{"compound": "pair of neutral Mn and Cd atoms in vacuum", "system": "lowest electronic state found, head-on collision, by centre-of-mass energy", "method": "scalar-relativistic Hartree-Fock", "remark": "not checked against measurements", "apsis of the collision at 1 eV [Å]": 2.564, "apsis of the collision at 3 eV [Å]": 2.143, "apsis of the collision at 10 eV [Å]": 1.740, "apsis of the collision at 30 eV [Å]": 1.425, "apsis of the collision at 100 eV [Å]": 1.104, "apsis of the collision at 300 eV [Å]": 0.834}